- RbRhH₄ [P-1]: DFT (r2SCAN) electron effective mass at 14° from the a axis 0.55 mₑ, effective electron mass at 13° to the [011] direction 1.5 mₑ, effective electron mass at 11° to the [1−11] direction 2.2 mₑ